The (210) surface plane of schafarzikite-type MnSb2O4 (top layer 2 O (out of SbO2), then Sb (out of SbO2), Sb (out of SbO), O, O (out of SbO) and 2 Mn, from the bulk band edges) was studied in r2SCAN+U, where its ionization energy equals 5.66 eV. Antisite tin on the sulfur sublattice (Sn_S) in 2H-SnS2 (No. 164) was studied in r2SCAN+rVV10 with HSE06 band edges (remark: further charges may be stable), where its emission width at 300 K (hole capture at charge +2) equals 0.40 eV. Within r2SCAN with HSE06 band edges, an oxygen vacancy defect (Vac_O) in Ca2TiO4 (No. 62) (4c site at fractional coordinates (0.05, 0.25, 0.72), growth optimized for forming this defect) (remark: further charges may be stable) is found to have a formation energy with Fermi level at valence band top (charge +2) of -5.34 eV, a formation energy with Fermi level at valence band top (charge +1) of -2.30 eV and a formation energy with Fermi level at valence band top (charge 0) of 1.33 eV. The (001) surface of YCrO3 (Pnma) (ending in O over 2 O and Y) was studied in r2SCAN+U, where its outer atoms move out from slab middle (O) equals -1.43 Å.